{"formula": "Gd₂RuOsP₂O₂", "sg": "P4̄m2, tetragonal", "xc": "r2SCAN", "average volume per atom [A^3/atom]": 16.0}